Computed values

compound & space group & system & method & average displacement of first-nearest-neighbor atoms away from the defect site [Å] & maximum displacement of a host atom from its unrelaxed position [Å] \\
\hline
hexagonal NiYP & P6_3/mmc, #194 & Y_Ni⁰, 36-site supercell & r2SCAN & 0.143 & 0.413 \\
monoclinic Sn3ZnMgO8 & Cm, #8 & V_Sn⁰ (site 2 of 2), 26-site supercell & r2SCAN & 0.210 & 0.301 \\
orthorhombic Ga2BaSe2Te2 & Cccm, #66 & V_Ba⁰, 42-site supercell & r2SCAN & -0.032 & 0.139 \\
InAlBSb3 & Imm2 & neutral Sb-on-Al antisite, 30-atom cell & r2SCAN & 0.234 & 0.260 \\
Zr2Sn3S10 & P-3m1 & neutral S-on-Sn antisite (site 2 of 2), 45-atom cell & r2SCAN+D3(BJ) & -0.093 & 0.097 \\
tetragonal Al2CoTa & P4/mmm, #123 & V_Al⁰, 32-site supercell & r2SCAN & 0.007 & 0.059 \\
Zr3Co2PdAl3 & P31m & neutral Al vacancy, 27-atom cell & r2SCAN & -0.020 & 0.343 \\
tetragonal Bi5InCa2 & I4/mmm, #139 & V_Bi⁰ (next to 8 Bi and 4 Ca), 32-site supercell & r2SCAN & -0.108 & 0.185 \\